Computed values

[PET-MAD-S 1.6 (machine-learned potential)] Co2InSb [P21], -0.75% uniaxial strain along [001]: V/N = 15.3 Å3/atom
[PET-MAD-S 1.6 (machine-learned potential)] BaCdBiF [P4/nmm, no. 129]: V/N = 27.0 Å3/atom